Computed values

| crystal | symmetry | method | result |
|---|---|---|---|
| C3H6N10O | P21/c, #14 | r2SCAN+rVV10 shifted to the HSE06 gap | refractive index at 589 nm in a direction 26° from the a axis 1.66; refractive index nb at 589 nm 1.94; n(589 nm) at 22° from c 2.65 |
| C5H11GdO8 | P21/m, #11 | r2SCAN+rVV10 | calculated direct band gap 5.30 eV |
| ZrNiIr | P63/mmc, #194 | r2SCAN meta-GGA | V/N 15.0 Å³/atom |
| K3AuSe13 | P2/c, #13 | r2SCAN+rVV10 shifted to the HSE06 gap | calculated absorption edge offset above Eg 0.12 eV; direct absorption onset at α = 10 μm⁻¹ 1.96 eV; optical absorption coefficient for vertical transitions at a wavelength of 589 nm 22 per μm; limiting efficiency of a 0.5-micrometre-thick solar cell based on the direct absorption spectrum 28.3 % |
| Ag2PdAlF6 | P-1 | r2SCAN meta-GGA | 2p-projected electron count per F site in the occupied bands 5.7; occupied F 2p band center relative to the valence band maximum -4.95 eV |
| Y2Rh4Cu2B | I4/mmm, #139 | r2SCAN meta-GGA | 2p-projected electron count per B site in the occupied bands 2.5; DOS-weighted average of E − EF over occupied B 2p states -4.40 eV |
| Cs2SrV4O12 | P4/mmm | HSE06 hybrid DFT | calculated energy band gap 4.23 eV |
| ScNi12 | I4/mmm, #139 | r2SCAN meta-GGA | distance between nearest nickel atoms 2.30 Å; NN Sc–Ni separation 2.85 Å |
| Cs2TlMgCl5 | Immm, #71 | r2SCAN+rVV10 | NN Mg–Cl separation 2.45 Å; NN Cs–Cl separation 3.37 Å; NN Tl–Cl separation 3.52 Å |
| K2MnI2Br4 | C2/m | HSE06 hybrid DFT | calculated band gap in one spin channel 3.56 eV |
| LiGdPdSn | F-43m | r2SCAN shifted to the HSE06 gap | optical absorption coefficient for vertical transitions at a wavelength of 589 nm 56 per μm; limiting efficiency of a 0.5-micrometre-thick solar cell based on the direct absorption spectrum 7.8 % |
| BaCa2SnBr8 | P2/m, #10 | r2SCAN+rVV10 | calculated direct band gap with SOC 3.33 eV |
| HfPd2Si2 | I4/mmm, #139 | r2SCAN meta-GGA | free-carrier plasma frequency 5.69 eV; root-mean-square Fermi velocity 6.83 ×10⁵ m/s; interconnect figure of merit ρλ 10.9 ×10⁻¹⁶ Ω m²; minimum plasma frequency 4.89 eV; maximum plasma frequency 7.03 eV; ρλ product along the best axis 7.95 ×10⁻¹⁶ Ω m² |
| Mg6Pd2Ag | P-3m1, #164 | r2SCAN meta-GGA | Pd-site Vzz -0.96 ×10²¹ V/m²; electric field gradient asymmetry η at the palladium nucleus 0.00; Pd NQCC (absolute value) 15.3 MHz; Pd NQR frequency ν_NQR (highest line) 4.60 MHz; Ag-site Vzz 1.25 ×10²¹ V/m²; electric field gradient asymmetry η at the silver nucleus 0.00 |
| Pa2ZrSe6 | C2/m | r2SCAN+rVV10 | formation enthalpy -1.52 eV per atom |
| MnGa2O4 | I-4, #82 | HSE06 hybrid DFT | calculated energy band gap 2.98 eV |